Computed values

* CrAu3 in Pm-3m: r2SCAN magnetisation 0.79 T, spin polarisation at Fermi level -22 %
* Ce2CI2 in R-3m: r²SCAN+rVV10 magnetisation 0.16 T, spin polarisation at Fermi level 81 %
* Ba5SrAg2 in Immm: r2SCAN magnetisation 0.001 T
* EuBi3O4Cl3 in I4mm: r²SCAN+rVV10 magnetisation 0.38 T, spin polarisation at Fermi level 86 %
* La6GaSn in P4/mmm: r2SCAN magnetisation 0.052 T, spin polarisation at Fermi level 2 %
* Cs3Gd(PO4)2 in P21: r2SCAN magnetisation 0.30 T
* SrCa2Cu2Si2 in R-3m: r2SCAN magnetisation 0.025 T, spin polarisation at Fermi level 29 %
* La2NiN3 in Immm: r2SCAN magnetisation 0.13 T, spin polarisation at Fermi level -82 %